[GGA-PBEsol] MgBi2ZrO6 [R-3]: elastic constant C33 = 149.5 GPa, elastic constant C44 = 57.30 GPa, ν (Hill average) = 0.255, isotropic aggregate V_P = 4.677 km s⁻¹, transverse acoustic velocity v_T in polycrystalline form = 2.682 km s⁻¹, Θ_D (elastic) = 372.0 K
[GGA-PBEsol] CaAg₂InS₄ [I-42m, tetragonal]: elastic constant C33 = 76.94 GPa, elastic constant C44 = 6.27 GPa, ν (Hill average) = 0.379
[GGA-PBEsol] MoTa₄NbC₆ [P3m1, trigonal]: elastic constant C33 = 570.4 GPa, elastic constant C44 = 270.8 GPa, ν (Hill average) = 0.235, isotropic aggregate V_P = 7.105 km s⁻¹, transverse acoustic velocity v_T in polycrystalline form = 4.179 km s⁻¹, Θ_D (elastic) = 623.5 K
[GGA-PBEsol] Ti₃ZnGa₃Ge₂ [P-62m, hexagonal]: elastic constant C33 = 175.7 GPa, elastic constant C44 = 44.66 GPa, ν (Hill average) = 0.355, isotropic aggregate V_P = 4.992 km s⁻¹, transverse acoustic velocity v_T in polycrystalline form = 2.367 km s⁻¹, Θ_D (elastic) = 319.5 K
[HSE] Y5In [P4/mmm]: elastic constant C33 = 54.28 GPa, elastic constant C44 = 34.10 GPa, ν (Hill average) = 0.287, isotropic aggregate V_P = 3.821 km s⁻¹, transverse acoustic velocity v_T in polycrystalline form = 2.087 km s⁻¹, Θ_D (elastic) = 219.6 K
[HSE06+D3(BJ)] ZrSnPt₃Se₁₀ [P3m1, trigonal]: elastic constant C33 = 54.37 GPa, elastic constant C44 = 27.44 GPa, ν (Hill average) = 0.244
[vdW-DF2] Si3H12GaN [R3m]: elastic constant C33 = 17.30 GPa, elastic constant C44 = 4.10 GPa, ν (Hill average) = 0.351
[HSE] YGaAl₂ [P4/mmm, tetragonal]: elastic constant C33 = 143.9 GPa, elastic constant C44 = 57.67 GPa, ν (Hill average) = 0.195, isotropic aggregate V_P = 5.755 km s⁻¹, transverse acoustic velocity v_T in polycrystalline form = 3.542 km s⁻¹, Θ_D (elastic) = 435.7 K